Q: What does r²SCAN give for a Si dangling bond (backed by three Si) near the interface of HfSiO4 on Si(001) (0.5 Å into the Si from interface 2, the lower (001) face of Si against HfSiO4, total charge 0, reaction: Si-Cl + H2O → Si-OH + HCl) (remark: one path at one site in one model; not checked against measurements)?
A: The energy of the reaction's starting structure, taking the isolated uncharged passivated site plus H₂O in vacuum as zero is -0.70 eV and the energy of the final configuration relative to an isolated uncharged passivated centre and one H₂O molecule in vacuum is 0.68 eV.

Q: What does HSE06 give for a Si dangling bond (backed by two Si and one Ge, a centre of the Pb family) near the interface of SiO₂/Si₀.₅Ge₀.₅(001) interface with the Si₀.₅Ge₀.₅ strained to Si (0.9 Å into the Si0.5Ge0.5 from interface 1, total charge 0, reaction: Si-F + H2O → Si-OH + HF) (remark: one path at one site in one model; the reactants have a lower arrangement; not checked against measurements)?
A: The energy of the reaction's starting structure, taking the isolated uncharged passivated site plus H₂O in vacuum as zero is 0.22 eV.